We ran DFT (PBEsol) on In2Al3P3S3 (space group Pmm2) and found that its calculated bandgap energy is 1.3 eV.

When the (110) surface of TaRu3Al2 (space group P4/mmm) (4.3 Å film) is calculated with HISS+SOC, the calculated bandgap energy is 0.0 eV.

When orthorhombic Y2Ga4ScAlN8 (space group Amm2) is calculated with rSCAN, the calculated bandgap energy is 1.9 eV.

We ran r2SCAN meta-GGA on the trigonal SrSn2Ge2(11-20) surface (space group P-3m1) (film thickness 9.6 Å) and found that its calculated bandgap energy is 0.0 eV.

When the rhombohedral Co3Al4(11-20) surface (space group R3m) (film thickness 4.1 Å) is calculated with DFT (PBEsol), the calculated bandgap energy is 0.0 eV.

We ran r2SCAN meta-GGA on tetragonal HfZr3VN5 (space group I4mm) (remark: not the ground state) and found that its calculated bandgap energy is 0.0 eV.

We ran HSE06 hybrid DFT on the monoclinic SrW2O6(010) surface (space group C2/m) (film thickness 17.6 Å) and found that its calculated bandgap energy is 2.6 eV.

When the (111) surface of Sc6Ga2N (space group Fm-3m) (15.0 Å film) is calculated with HSEsol, the calculated bandgap energy is 0.0 eV.

We ran WC on the monoclinic Ge2Si3(001) surface (space group C2/c) (film thickness: 12.4 Å, termination: H) and found that its calculated bandgap energy is 1.1 eV.

When the monoclinic Na3SbCo2O6(010) surface (space group C2/m) (film thickness 4.5 Å) is calculated with HISS (remark: doubtful: the result may owe much to the strain of another method's geometry), the calculated bandgap energy is 4.0 eV.

We ran HSE06 hybrid DFT on trigonal Cu3Al (space group P3m1) and found that its calculated bandgap energy is 0.0 eV.

When monoclinic SrNi2In2 (space group C2/m) is calculated with DFT-LDA, the calculated bandgap energy is 0.0 eV.

We ran r2SCAN+rVV10 on the cubic MoMnIrSi(110) surface (space group F-43m) (film thickness 8.4 Å) (remark: doubtful) and found that its calculated bandgap energy is 0.0 eV.

When orthorhombic Sr2ZnAsBi (space group Cmc21) is calculated with BLYP, the calculated bandgap energy is 0.2 eV.

We ran HSE06 hybrid DFT on the trigonal Cd2ZnS2Te(11-20) surface (space group P3m1) (film thickness 10.4 Å) and found that its calculated bandgap energy is 1.9 eV.

When trigonal HgZn2S2Se (space group P3m1) is calculated with HSE06 hybrid DFT, the calculated bandgap energy is 1.6 eV.

When the (010) surface of B3PAsSb (space group Cm) (5.1 Å film) is calculated with DFT-LDA, the calculated bandgap energy is 0.0 eV.

When a free-standing 2D crystal of rhombohedral Nb2CSe2 (space group R-3m) (2L) is calculated with HSE12s, the calculated bandgap energy is 0.0 eV.

We ran HSE06 hybrid DFT on monoclinic Cs2SrSn2S4 (space group C2/m) and found that its calculated bandgap energy is 1.4 eV.

When the orthorhombic YAsSe(010) surface (space group Pnma) (film thickness 3.9 Å) is calculated with mTASK, the calculated bandgap energy is 0.9 eV.

We ran r2SCAN meta-GGA on the monoclinic IrNiO4(001) surface (space group P2/c) (film thickness 5.0 Å) and found that its calculated bandgap energy is 0.0 eV.

When the monoclinic BaZrWN4(100) surface (space group P21/m) (film thickness 10.9 Å) is calculated with mTASK, the calculated bandgap energy is 2.9 eV.

When MgZrO3 (space group Pnma) is calculated with r2SCAN meta-GGA, the calculated bandgap energy is 4.6 eV.

When the rhombohedral V2CS(11-20) surface (space group R-3m) (film thickness 9.1 Å) is calculated with HISS, the calculated bandgap energy is 0.0 eV.